{"formula": "(111)-oriented polar orthorhombic Hf0.5Zr0.5O2 (space group Pca2_1) between short-circuited (0001)-oriented ruthenium electrodes", "case": "film 6 cation planes thick, ordered alloying, hcp Ru at the film's in-plane lattice constant, sharp monodomain, cubic fluorite reference for P, Al monolayer substituting the top electrode's film-side first plane, polarization pointing from the bottom interface toward the top", "xc": "HSE06 band edges on the r2SCAN+rVV10 line-up", "remark": "this method missed its lab check", "n-type SBH (polarization away from the interface) [eV]": 2.14, "electron barrier height for polarization directed toward the interface [eV]": 1.82, "φBp at the interface where P points from the electrode into the film [eV]": 3.59, "p-type SBH (polarization into the interface) [eV]": 3.91}
{"formula": "near-interface V_S–O defect in an a-SiO2/ML MoS2 stack", "case": "z = 1.5 Å into the MoS2 monolayer, with z = 0 at interface 1", "xc": "HISS", "remark": "one site in one model; not checked against measurements", "ΔE_pass vs. O2 molecules, Fermi level at the monolayer MoS2 midgap (exothermic < 0) [eV]": -4.11, "passivation reaction energy (negative if exothermic) from H2O, releasing H2 (Fermi level at mid-gap of monolayer MoS2) [eV]": -1.35}
{"formula": "NiSi", "sg": "Pnma", "case": "randomly placed V atoms on Ni sites, 12.0 per 100 lattice sites, or 24% of the Ni sites, begun with parallel moments, atoms at rest, averaged over directions", "xc": "PBEsol + Kubo-Greenwood", "remark": "a cell changed shape, which a film might not allow", "spin-up residual resistivity (spin parallel to the initial moments) [μΩ·cm]": 410, "residual electrical resistivity of the down-spin subband alone (initial moments taken as spin up) [μΩ·cm]": 410}
{"formula": "amorphous Ga-Zn oxide (Ga:Zn = 1:2)", "case": "Zn atom (bonded to 4 O at 1.90 to 2.02 Å), defect-free, quenched sample 6", "xc": "HSE06 on r2SCAN geometries", "remark": "such values missed their lab check; a learned potential made the glass", "⁶⁷Zn quadrupolar coupling constant C_Q [MHz]": 30.7}
{"formula": "one Co adatom at the A step of Ag(111), the step with a square microfacet", "xc": "transition-state theory on RPBE with r2SCAN+rVV10's prefactor", "remark": "the same calculation in r2SCAN+rVV10 missed its lab check on barriers", "rate constant k(25 °C) per path for descent of the step by hopping [s⁻¹]": 180000, "rate constant k(100 °C) per path for descent of the step by hopping [s⁻¹]": 4.9e+06, "rate constant k(250 °C) per path for descent of the step by hopping [s⁻¹]": 2.1e+08, "rate constant k(400 °C) per path for descent of the step by hopping [s⁻¹]": 1.7e+09}
{"formula": "Ga at the coincidence interface of Cu(111) with bcc Ta(110)", "case": "one solute atom per 0.78 nm², matched at 14:10 surface cells, rotated by 10.2°, Ta strained by 3.1% and -2.7%", "xc": "r²SCAN", "remark": "not checked against measurements; an idealized interface, with no sites tried inside the Ta", "solute binding energy at the most stable site relative to a substitutional site in bulk Cu, negative if bound [eV]": -0.19}
{"formula": "wurtzite gallium nitride", "sg": "No. 186", "case": "vacancy on the Ga sublattice adjacent to an In-for-Ga substitution, net magnetization 2 μB (q = -1), 1 μB (q = -2), metastable geometry for q = -2", "xc": "HISS", "remark": "such values missed their lab check", "Franck–Condon shift dFC in charge state -1, from the geometry of charge state -2 [eV]": 0.69, "Huang–Rhys factor in charge state -1, starting from the geometry of charge state -2": 16, "effective harmonic phonon energy of the q = -1 potential energy curve in the -1/-2 configuration coordinate diagram [meV]": 39, "Franck–Condon shift dFC in charge state -2, from the geometry of charge state -1 [eV]": 0.73, "Huang–Rhys factor in charge state -2, starting from the geometry of charge state -1": 16, "effective harmonic phonon energy of the q = -2 potential energy curve in the -1/-2 configuration coordinate diagram [meV]": 42}
{"formula": "gaseous MoH2Cl2", "case": "name: dichlorodihydridomolybdenum", "xc": "G0W0@ωB97X-D3(BJ)//ωB97X-D3(BJ)", "remark": "not checked against measurements", "BE of occupied level 7 (levels counted from the highest, degeneracies grouped) [eV]": 12.6, "BE of occupied level 8 (levels counted from the highest, degeneracies grouped) [eV]": 12.6, "BE of occupied level 9 (levels counted from the highest, degeneracies grouped) [eV]": 12.8, "BE of occupied level 10 (levels counted from the highest, degeneracies grouped) [eV]": 13.0, "BE of occupied level 11 (levels counted from the highest, degeneracies grouped) [eV]": 13.2, "BE of occupied level 12 (levels counted from the highest, degeneracies grouped) [eV]": 13.4}
{"formula": "Dy2O3", "sg": "Ia-3", "case": "Pd on Dy's site, on the 8a site with 6 O neighbours at a mean 2.28 Å", "xc": "r²SCAN", "remark": "the spin is unsure", "number of unpaired electrons outside 4f shells in charge state +1": 0.0, "number of unpaired electrons outside 4f shells in charge state 0": 1, "number of unpaired electrons outside 4f shells in charge state -1": 2, "number of unpaired electrons outside 4f shells in charge state -2": 1, "number of unpaired electrons outside 4f shells in charge state -3": 0.0}
{"formula": "slab model of the orthorhombic Pbcn ZrO2 (011) surface (free-standing, 7 cation layers)", "case": "Miller indices referred to a 5.0 × 5.6 × 5.2 Å cell, clean surface", "xc": "r2SCAN on r2SCAN+rVV10 geometries", "remark": "not checked against measurements; the Pbcn crystal isn't quite a minimum; it may have no barrier to the lower form; only metastable", "specific surface energy (mean of both faces) [J m⁻²]": 1.69}
{"formula": "interstitial B at the metastable form of the coincidence interface of tetragonal MoSi2(110) with O-terminated α-quartz SiO2(0001)", "case": "one solute atom per 1.59 nm², matched at 9:7 surface cells, rotated by 19°, SiO2 strained by 4.4% and 4%", "xc": "RPBE", "remark": "not checked against measurements; an idealized interface, with no sites tried inside the SiO2; the partner has distorted; the clean interface may be only metastable", "most negative segregation energy from an interstitial site in bulk MoSi2 (negative if segregation is favoured) [eV]": -1.84}
{"formula": "gaseous GeFBr3", "case": "name: tribromofluorogermane", "xc": "binary-encounter-Bethe (BEB) theory on G0W0 levels//ωB97X-D3(BJ)", "remark": "not checked against measurements", "⟨σ_ion v⟩ for Maxwellian electrons at kT_e = 2 eV [m³/s]": 3.3e-16, "⟨σ_ion v⟩ for Maxwellian electrons at kT_e = 3 eV [m³/s]": 3.1e-15, "⟨σ_ion v⟩ for Maxwellian electrons at kT_e = 5 eV [m³/s]": 2.2e-14, "⟨σ_ion v⟩ for Maxwellian electrons at kT_e = 10 eV [m³/s]": 1.1e-13}
{"formula": "reaction NiCp(NO)* → Ni(NO)* + (Cp)* on Ni-terminated δ-Ni2Si(100) (axes b < a < c) precovered with 4.8 I per nm²", "case": "A = 1.05 nm²", "xc": "RPBE//rev-vdW-DF2", "remark": "the saddle has no imaginary mode on a rigid slab; the reactant is unbound in this method, so this means little", "activation energy (Ea) relative to the adsorbed reactant state [eV]": 0.97}
{"formula": "hydroxylated monoclinic HfO2(001) surface bearing 7.6 bridging OH per nm²", "case": "reaction O-H* + Zr(NMe2)4 → O-Zr(NMe2)3* + HNMe2 (first ligand exchange), simulation cell of area 1.06 nm²", "xc": "r2SCAN+rVV10", "remark": "not checked against measurements", "reaction energy from separated reactants to separated products [eV]": -2.38, "E_rxn at the preferred site among those considered (non-interacting reactants to non-interacting products) [eV]": -2.87, "pre-desorption reaction energy E_rxn (vs. separated reactants) [eV]": -2.97, "E_des of the gas-phase product [eV]": 0.59}
{"formula": "Ga-Zn-O in the amorphous phase (Ga:Zn at. ratio 2:1)", "case": "Zn atom (with a share of the trapped electrons; neighbours O at 1.98, 2.02 and 2.09 Å; nearest metal Ga at 2.37 Å; 3.27 Å from the defect) at interstitial H (charge -1; as a hydroxyl; nearest metals Ga at 2.4 Å, Ga at 2.4 Å, Ga at 2.6 Å, Ga at 2.9 Å and Ga at 3.0 Å)", "xc": "HSE06 on r2SCAN geometries", "remark": "such values missed their lab check; a learned potential made the glass; metals trap two of the electrons; includes a lasting rearrangement of the glass", "⁶⁷Zn quadrupolar coupling constant C_Q [MHz]": -22.6, "electric field gradient asymmetry parameter": 0.57}
{"formula": "Cl-terminated Si(111) (one Cl per top-layer Si atom)", "case": "surface Cl atom (bonded to Ru of the adsorbate; 2.3 Å above the adsorbate-free surface's top heavy atom) beside reacted RuO4 (split into ClO2Ru (with Cl from the slab, on Si) and 2 × O (on Si)), surface coverage 0.87 nm⁻²", "xc": "r2SCAN ΔSCF on r2SCAN+rVV10 geometries", "remark": "its lab check passed, but had no case like this; other products may be lower; less sure, as electrons probably drifted into a level that the hole pulls down", "Cl 2p3/2 core ionization energy (relative to the vacuum level of the surface with no adsorbate, calibrated using one experimental peak) [eV]": 203.88}
{"formula": "hydroxylated α-phase Al2O3(0001) at 15.3 bridging OH per nm²", "case": "reaction O-H* + InEt3 → O-InEt2* + C2H6 (first ligand exchange), simulation cell of area 1.37 nm²", "xc": "HSE06-D3(BJ)//r2SCAN+rVV10", "remark": "r2SCAN+rVV10 missed its lab check on barriers", "reaction barrier with respect to the adsorbed initial state [eV]": 1.14, "transition state energy ETS referenced to the non-interacting reactants [eV]": -0.38, "E(TS) − E(adsorbed products) [eV]": 1.82, "overall activation energy (maximum energy increase from any state to any later state, including desorption) [eV]": 1.14}
{"formula": "amorphous oxide with a metal composition of In:Ga:Zn = 2:1:3", "case": "O atom (bonded to 1 In and 2 Zn; to 1 In and 3 Zn without the defect; 3.08 Å from the defect) at an O vacancy (charge 0; the missing O was bonded to 2 In and 2 Zn; nearest metals In at 1.3 Å, Zn at 2.1 Å, In at 2.4 Å, Zn at 3.1 Å and Zn at 3.1 Å)", "xc": "r²SCAN", "remark": "such values missed their lab check; a learned potential made the glass", "¹⁷O quadrupolar coupling constant C_Q [MHz]": 4.79, "electric field gradient asymmetry parameter": 0.54}
{"formula": "a free-standing (0001) film of 7 cation layers cut from wurtzite (P63mc) ZnO", "case": "2×2 cell, with 2 × (OH⁻ added on the positive face and H⁺ added on the negative face), doped with 1 Be for Zn per 36 Å² cell, dopants in the middle layers", "xc": "PBEsol on r2SCAN+rVV10 geometries", "remark": "not checked against measurements; sensitive to the arrangement of H; its sign can depend on which middle layer the dopants took", "E_vac offset change vs. undoped film (P+ face minus P− face) [eV]": 0.16}
{"formula": "Ti migration in bulk Mo", "xc": "RPBE", "remark": "the same calculation in r2SCAN missed its lab check", "Q = E_f + Em (E_f = 0 if no defect must form) [eV]": 4.09}
{"formula": "Br(ads) on tetragonal MoSi2(112) with Si termination and 12.1 O(ads) per nm² already present", "case": "A = 1.24 nm²", "xc": "r2SCAN+rVV10//rev-vdW-DF2", "remark": "the same calculation in rev-vdW-DF2 missed its lab check on clean surfaces; the surface itself rearranges; the layer rearranges into a higher form than its reference, and a lower one may exist; the layer has a lower arrangement that the search missed; may include a further rebuilding of the surface", "ΔE_ads (negative for stable adsorption) [eV]": -3.48, "E_ads − E_ads(clean surface), positive if weaker [eV]": -0.12}
{"formula": "the reactant complex of the gas-phase ligand exchange InCl3 + Ga(CH3)3 → In(CH3)Cl2 + Ga(CH3)2Cl", "case": "singlet", "xc": "PBE0-D3(BJ)//ωB97X-D3(BJ)", "remark": "not checked against measurements", "298 K enthalpy referenced to the isolated reactants [kJ/mol]": -44.9}
{"formula": "amorphous In-Ga-Zn oxide (In:Ga:Zn = 2:3:1)", "case": "O atom (bonded to 1 In and 2 Ga at 1.83 to 2.12 Å), defect-free, quenched sample 3", "xc": "HSE06 on r2SCAN geometries", "remark": "such values missed their lab check; a learned potential made the glass", "¹⁷O quadrupolar coupling constant C_Q [MHz]": 6.01}
{"formula": "4H-silicon carbide", "sg": "No. 186", "case": "Ge-for-Si substitution adjacent to a B-for-C substitution, most stable configuration of each charge state", "xc": "r²SCAN", "remark": "the spin is unsure; not checked against measurements", "lowest principal elastic dipole moment at charge +1 and EF = Ev (positive sign: defect expands the lattice) [eV]": 8.1, "elastic dipole P_mid (intermediate eigenvalue, positive for outward expansion of the crystal), charge +1, EF = VBM [eV]": 9.3, "maximum principal elastic dipole, charge +1, EF − E_VBM = 0 (positive for expansion) [eV]": 14.1}
{"formula": "the aqueous cleavage of the Si-H bond of Si-H at a corner of a ten-atom cage cut from silicon and capped with H, as on a (111) face (a cluster model of silicon) by NH2O⁻", "case": "3 further explicit waters, etchant at 1 mol/L, associative path", "xc": "ωB97M-V/SMD//B3LYP-D4", "remark": "this method missed its lab check", "ΔEel(separated reactants → product complex) [kJ/mol]": -30.4}
{"formula": "tetragonal diplatinum silicide", "sg": "No. 139", "case": "under (011)[11-1] shear, all other stress components relaxed", "xc": "RPBE", "remark": "past the peak, where the crystal may have given way", "shear stress (true) at 5.7% applied shear strain [GPa]": 2.83}
{"formula": "SiO2 on Si0.75Ge0.25(001) strained to Si", "case": "Si atom (bonded to 3 O at 1.63 to 1.65 Å and 1 Si at 2.47 Å; 1.4 Å from the defect's centre; 5.9 Å into the amorphous SiO2 from the other interface) at an O vacancy (charge 0; 5.6 Å into the amorphous SiO2 from the interface) in a stack", "xc": "r2SCAN ΔSCF on HSE06 geometries", "remark": "atoms' shifts narrowly missed their lab check; one small model of the interface; the alloy is an ordered stand-in; the frozen core made Si's shifts 12% too large in test molecules", "Si 2p chemical shift relative to the same atom in the absence of the defect [eV]": -0.63}
{"formula": "second transition state in the aqueous cleavage of the Ge-O bond of Ge(GeH3)2(OH)-OGeH3 (a cluster model of germanium's native oxide) by acid hydrolysis with H3O⁺", "case": "3 further explicit waters, etchant at 1 mol/L, associative path; at this point: Ge-O breaks and H transfer", "xc": "ωB97M-V/SMD//B3LYP-D4", "Ge(central)–O(leaving) Wiberg index": 0.11, "IAO-derived charge of the germanium center [e]": 0.86, "IAO partial charge of the leaving oxygen atom [e]": -0.83}
{"formula": "β-gallium oxide", "sg": "No. 12", "case": "vacancy on the Ga sublattice adjacent to a Hf-for-Ga substitution, charge -2, on the Ga site with 4 O at 1.84 to 1.87 Å, atom: O with 3 Ga at 1.89 to 1.94 Å, 2.0 Å from the defect", "xc": "r²SCAN", "O Bader charge q (ground state) [e]": -1.27, "O Bader charge variation ΔQ with respect to the perfect lattice [e]": 0.04}
{"formula": "CuAu-I Ga0.5Al0.5As", "case": "Pt interstitial, atomically ordered alloy, each species in equilibrium with its pure elemental phase", "xc": "HSE06", "remark": "a lower state may be missing; a hybrid suits this metal reservoir poorly; not checked against measurements", "formation energy for EF in the middle of the band gap [eV]": 1.27, "defect charge state q (EF at midgap) [e]": 0.00, "E_f(q = 0, EF = E_VBM) [eV]": 1.27}
{"formula": "the reaction Ru(dmbd)(CO)3* → Ru(CH3C(CH)C(CH2)CH3)(CO)3* + H* on Ru(10-15) precovered with 5.9 CO per nm²", "case": "1.69 nm² cell, dmbd: 2,3-dimethylbutadiene", "xc": "harmonic transition-state theory on optB88-vdW//rev-vdW-DF2", "remark": "the same calculation in rev-vdW-DF2 missed its lab check on clean surfaces' barriers; may be too fast, as any rise to the separated fragments isn't counted", "lg(k_fwd/s⁻¹) at 200 °C": 6.9, "lg(k_fwd/s⁻¹) at 300 °C": 8.1, "lg(k_fwd/s⁻¹) at 400 °C": 8.9}
{"formula": "adsorbed Al(C2H5)3 on IrAl(110) (mixed Al/Ir termination, CH2CHCH2 precoverage 2.9 nm⁻²)", "case": "A = 1.02 nm²", "xc": "RPBE//rev-vdW-DF2", "remark": "the same calculation in rev-vdW-DF2 missed its lab check on clean surfaces; an adsorbed state may be short-lived; it may split as it lands", "ΔE_ads (negative for stable adsorption) [eV]": 1.11}